Computed values

Within PBEsol at r2SCAN's lattice, the complex formed by an interstitial H atom and an interstitial O atom (H_i–O_i) in zinc-blende Si0.5Ge0.5 (ordered alloy host, Cs-symmetric defect with charge -1) is found to have a defect bond length d_H-Si from a single-k-point calculation in the 64-site supercell of 1.653 Å and a defect bond length d_O-Si from a single-k-point calculation in the 64-site supercell of 1.652 Å. Within PBE0-D3(BJ)//ωB97X-D3(BJ), gaseous WOCl4(PMe3) (name: tetrachlorooxo(trimethylphosphine)tungsten) (remark: not checked against measurements) is found to have a VIE of 9.40 eV, an adiabatic ionization energy (AIE) with the cation as a loose complex of fragments of 8.27 eV, an electron affinity (vertical) of 2.79 eV, an EA_ad of 3.17 eV and an anion VDE of 3.47 eV.